Fe3Ni (space group P4/mmm), (102) surface
functional: DFT-r2SCAN
work function: 4.8 eV

AgGa2SbS2 (space group Cmc21)
functional: DFT-r2SCAN
shear modulus: 24 GPa
Young's modulus: 63 GPa

SrMn4Be10As10 (space group C2/m)
functional: DFT-r2SCAN
shear modulus: 45 GPa
Young's modulus: 114 GPa

Pb6CdTe7 (space group R-3)
functional: DFT-HSE06
calculated band gap: 1.1 eV

terbium metaborate (space group Ibam)
functional: DFT-HSE06
remark: 4f levels left out
calculated least direct gap: 7.17 eV

nickel orthosilicate (space group Fd-3m)
functional: r²SCAN+U+rVV10
bulk modulus: 230 GPa
experiment: bulk modulus 214 GPa (spinel (γ), 298 K, isothermal, K0' set to 4.0, X-ray diffraction)

calcium metaborate (space group C2/c)
functional: DFT-r2SCAN
formation energy: -2.9 eV per atom
experiment: CaB2O4 (orthorhombic, Pbcn): formation enthalpy -2031 kJ/mol

ZnGa2GeN4 (space group I-4), temperature: 300
functional: DFT-HSE06
lattice thermal conductivity along c at 300 K by the Boltzmann equation in HSE06: 86.87 W/(m K)

SnTaS2 (space group P63/mmc)
functional: r²SCAN, with independent particles
film's extinction coefficient k at 248 nm: 1.58
film's refractive index n at 248 nm: 2.71

CsKPdC2 (space group P41212)
functional: DFT-PBEsol
volume: 26 Å³ per atom

La3Cu3BiSb3 (space group C2)
functional: DFT-r2SCAN
density: 8.00 g/cm³
energy above competing phases: 16 meV/atom
cohesive energy: 4.24 eV/atom

copper(I) vanadate (space group C2)
functional: r²SCAN+U
density: 5.42 g/cm³

iodine monobromide (space group Cmcm), treated as non-magnetic
functional: HSE06+D3
formation energy: -0.1 eV per atom
experiment: IBr (Cmc21): formation enthalpy -2.5 kcal/mol (298 K)

KAgTa2Si4O14 (space group Pc), (11-1) facet
functional: DFT-r2SCAN
remark: may be polar
surface energy: 1.2 J/m²

MoTeSe (space group P63mc)
functional: r²SCAN+rVV10
formation energy: -0.5 eV per atom

KGa5SnP6 (space group P3m1), (11-22) facet
functional: DFT-r2SCAN
remark: may be polar
surface energy: 0.9 J/m²